ZrTaIr2 [P4/mmm], (110) surface, 4.2 Å film / r2SCAN+SOC / workfunction: 4.10 eV
La3Sb2S [P-3m1], (10-10) surface, 15.3 Å film / BEEF-vdW / workfunction: 3.33 eV